DFT results

* BiAsSTe2 in R3m, on the lattice of BiSbSTe2: LDA min. optical phonon freq. at Γ (imag. as negative) 35.43 cm⁻¹
* W2V3C5 in I-4m2: SCAN (remark: doubtful: it includes the strain energy of another functional's geometry) formation energy from the elements 0.2 eV/atom
* BaSrRuTiO6 in P4_2/mmc: PBE spin polarisation near the Fermi level -3.01 %, E − E(F-43m ordering) 6.493 meV/atom
* Hf3Ru3BiAs2 in P3, +4.5% biaxial strain in the (0001) plane: MACE-MPA-0 (machine-learned potential) volume 18 Å³/atom
* Gd6Al23B in I4/mmm: PBE+U formation energy from the elements -0.2 eV/atom
* ScTaP2Cl2 in P-6m2: r2SCAN+D3(BJ) volume 19 Å³/atom
* Hf2Zr3TiN6 in P3m1: PBEsol cell parameter a 3.169 Å, c 15.53 Å, calculated density 9.377 g/cm3, mean nearest-neighbor separation 2.224 Å, shortest Hf–neighbor distance in the first coordination shell 2.221 Å, distance from Hf to its farthest first-shell neighbor 2.227 Å
* Ru2PtNiSi4 in Pm: MACE-MPA-0 (machine-learned potential) min. optical phonon freq. at Γ (imag. as negative) 97.18 cm⁻¹